DFT results

With r2SCAN, we obtain for In2Al4Sb3As3 (Cm) a formation enthalpy of -0.37 eV/atom.
Calculations on CdSnSi2O6 (C2/c) with SevenNet-l3i5 (machine-learned potential) yield a formation enthalpy of -2.11 eV/atom.